DFT results

1. reaction Ni(tmeda)Cl* → Ni(tmeda)* + Cl* on Ni/Si-terminated NiSi(010) (axes b < a < c), tmeda: tetramethylethylenediamine: optB88-vdW//rev-vdW-DF2 (remark: this method puts whole depositions too far uphill) reaction energy (each species adsorbed separately) -0.48 eV
2. fluorine-passivated Si(100)-2×1 surface with one fluorine atom on each dimer atom, etch step (*O)(*Si)(*SiF)SiF + F2(g) → (*O)(*SiF)SiF2 + *SiF (F2 breaking the Si-Si back bond; O inserted in one of its back bonds), lateral cell size: 1.18 nm²: rev-vdW-DF2//r2SCAN+rVV10 (remark: not checked against measurements) reaction energy (from the separated reactants to the product) -7.36 eV
3. N(CH3)2* dissociation to CH3NCH2* + H* over Si-precovered, Si-terminated Mo3Si(110) (11.8 adatoms/nm²), periodic surface cell of 1.35 square nanometres: optB88-vdW//rev-vdW-DF2 (remark: not checked against measurements; the surface itself rearranges) reaction energy (each species adsorbed separately) 0.14 eV
4. MoF6* + SiI3* -> MoF5* + SiFI3* on Si-terminated Mo5Si3 (110): optB88-vdW//rev-vdW-DF2 (remark: this method puts whole depositions too far uphill) reaction energy (each species adsorbed separately) -0.30 eV
5. surface step Rh(CH2CHCH2)(CO)2* + H* → Rh(CO)2* + CH3CHCH2* on the (100) face of rhodium: RPBE//rev-vdW-DF2 (remark: this method puts whole depositions too far uphill) reaction energy (each species adsorbed separately) -0.25 eV
6. vitreous InGaZnO4, reaction In-O + HBr → In-Br + H-O of one molecule with one In-O bond, single 2.09 Å bond chosen for low ETS, 5 O around the attacked In, 1 Zn and 2 In around the leaving O, whose other bonds make 93° and 132° with this one: PBE0-D3(BJ) on r2SCAN+rVV10 geometries (remark: the same calculation in r2SCAN+rVV10 missed its lab check on reaction energies; a learned potential made the glass; other bonds change too; the search is unsure in glasses with a metal; the molecule falls apart with no barrier; includes a lasting rearrangement of the glass) reaction energy (from the free gas and the empty glass, negative if favourable) -0.50 eV
7. the reaction HCOOH* → COOH* + H* on Ir(211) precovered with 1.6 hfac per nm², 1.82 nm² cell, hfac: hexafluoroacetylacetonate: r2SCAN+rVV10//rev-vdW-DF2 (remark: not checked against measurements) reaction energy (each species adsorbed separately) -0.91 eV
8. reaction SiCH3* → CH3* + Si* on Mo/Si-terminated tetragonal MoSi2(110): RPBE//rev-vdW-DF2 (remark: not checked against measurements) reaction energy (each species adsorbed separately) 0.72 eV
9. hydroxylated α-cristobalite SiO2(101) (4.9 OH/nm², single silanols), etch step (*O)SiF(CH3)2 + HF(g) + NH3(g) → *OH + NH3(g) + SiF2(CH3)2(g) (HF breaking the last Si-O back bond, with NH3 as the proton's relay), lateral cell size: 1.63 nm²: HSE06-D3(BJ)//r2SCAN+rVV10 (remark: not checked against measurements) reaction energy (from the separated reactants to the separated products) 0.07 eV, reaction energy (from the separated reactants to the adsorbed products, before desorption) -1.11 eV, desorption energy of both gaseous products 1.18 eV
10. elementary step O2* → 2O* on Ru(0001) in the presence of 5.9 CH3* per nm², periodic surface cell of 1.02 square nanometres: optB88-vdW//rev-vdW-DF2 (remark: not checked against measurements; an adsorbed state may be short-lived) reaction energy (each species adsorbed separately) -3.37 eV
11. the reaction CH4* → CH3* + H* on Al/Sc-terminated Al3Sc(111) precovered with 8.6 CH3 per nm², 1.16 nm² cell: rev-vdW-DF2 (remark: not checked against measurements) reaction energy (each species adsorbed separately) 0.88 eV
12. loss of one H atom from adsorbed CH3CHCH to the surface, forming CH3CCH* and H*, on Al-terminated Ni2Al3(10-11): RPBE//rev-vdW-DF2 (remark: not checked against measurements) reaction energy (each species adsorbed separately) -0.29 eV
13. InAs (110) surface, no adsorbates, etch step (*As)(*AsH)(*F)InF2 → the surface without it + InF3(g) (InF3 leaving; once the site has reacted with 3 HF), in-plane supercell area: 1.57 nm2: r2SCAN+rVV10 (remark: not checked against measurements) reaction energy (to the separated products) 2.60 eV, desorption energy of the gaseous product 2.33 eV
14. the reaction Al(Me-amd)(CH3)2* → Al(Me-amd)(CH3)* + CH3* on Al/Cu-terminated η2-CuAl(001) (axes b < c < a), Me-amd: N,N'-dimethylacetamidinate: RPBE//rev-vdW-DF2 (remark: this method puts whole depositions too far uphill) reaction energy (each species adsorbed separately) -0.87 eV
15. acac* + H2O2* → Hacac* + OOH* on Pt(111), Hacac: acetylacetone (enol), acac: acetylacetonate: rev-vdW-DF2 (remark: not checked against measurements) reaction energy (each species adsorbed separately) -0.14 eV
16. Si2N2O (amorphous, surface groups per nm²: 1.7 NH2, 3.4 OH, 3.4 NH), etch step (*NH)(*O)Si(OH)2 + H2O(g) + H2O(g) → (*NH)Si(OH)3 + *OH + H2O(g) (H2O breaking the Si-O back bond, with a second H2O as the proton's relay; once the site has reacted with 1 H2O), Si site with initial Si-O bond lengths of 1.62, 1.63 and 1.66 Å and Si-N of 1.71 Å, cleavage of the 1.66 Å bond, 1.18 nm² surface cell: HSE06-D3(BJ)//r2SCAN+rVV10 (remark: not checked against measurements; its edge-sharing tetrahedra may be unusually reactive; one patch of a glass that a learned potential made; one site of one small amorphous model; the surface is metastable, as it has a lower form) reaction energy (from the separated reactants to the separated products) 0.40 eV, reaction energy (from the separated reactants to the adsorbed products, before desorption) -0.19 eV